Simulation summary

Q: What does r2SCAN+U give for monoclinic NiV2O10P2 in P21/c, No. 14 (at 600 kelvin)?
A: The frequency below which heat is carried in 100 nm grains (50%) is 81 cm-1 and the frequency below which heat is carried in 100 nm grains (90%) is 449 cm-1.